When inverse trirutile Cr2WO6 (P42/mnm) is calculated with r2SCAN+U, the minimum zone-centre optical phonon frequency over the two magnetic orderings is 94 cm^-1 and the spin-induced phonon frequency shift at the Gamma point is 16 cm^-1.
When ilmenite MnCoO3 is calculated with r2SCAN+U, the minimum zone-centre optical phonon frequency over the two magnetic orderings is 168 cm^-1 and the spin-induced phonon frequency shift at the Gamma point is 18 cm^-1.